Simulation summary

## fluorite CaF$_{2}$, Y–O complex (Y$_{Ca}$–O$_{F}$)
HSE06 hybrid DFT results
remark: the host may rearrange around O_F–Y_Ca(-2)
ε(0/-2) − E$_{v}$: 9.35 eV
E$_{c}$ − ε(0/-2): 0.10 eV